[r2SCAN molecular dynamics] rearranged amorphous Al₂O₃ with F, one impact of a neutral 35 eV Ar atom, incident along the normal, on a line that passes 1.32 Å from F 0.7 Å above the top and 1.45 Å from Al 0.5 Å below the top, slab at 0 K, depths below the host's highest atom, negative above it (remark: one trajectory, not a mean; a learned potential made the glass): distance of the incident particle from the nearest target atom 1 fs into the simulation = 3.22 Å, distance of the incident particle from the nearest target atom 6 fs into the simulation = 2.64 Å, distance of the incident particle from the nearest target atom 11 fs into the simulation = 2.12 Å, distance of the incident particle from the nearest target atom 16.1 fs into the simulation = 1.77 Å, distance of the incident particle from the nearest target atom 21.4 fs into the simulation = 1.82 Å, distance of the incident particle from the nearest target atom 27.1 fs into the simulation = 1.89 Å
[r2SCAN molecular dynamics] low-quartz SiO₂(0001) with 9.7 geminal silanols per square nanometre, in which 6.3 OH per square nanometre have been exchanged for F, one impact of a neutral 25 eV Ar atom, incident along the normal, aimed at a point 0.1 Å from the highest Si atom, on a line that passes 1.10 Å from F 0.1 Å above the top and 1.50 Å from O 0.4 Å below the top, slab at 0 K, depths below the host's highest atom, negative above it (remark: one trajectory, not a mean): distance of the incident particle from the nearest target atom 1.2 fs into the simulation = 3.24 Å, distance of the incident particle from the nearest target atom 7.1 fs into the simulation = 2.64 Å, distance of the incident particle from the nearest target atom 13 fs into the simulation = 2.09 Å, distance of the incident particle from the nearest target atom 20.4 fs into the simulation = 1.73 Å, distance of the incident particle from the nearest target atom 30.4 fs into the simulation = 1.73 Å, distance of the incident particle from the nearest target atom 54.1 fs into the simulation = 2.18 Å